DFT results

optB88-vdW on rev-vdW-DF2 geometries gives an ordered monolayer of the sulfonic acid C4H10O3S (R-SO3H → RSO3* + ½ H2, R = butyl) on bare Cu(111) (5.21 molecules per nm², 2 per cell) (remark: this kind of calculation missed its lab check; such changes were mostly too negative; noisy by about 0.05 eV) a work function shift ΔΦ on coating of -0.47 eV.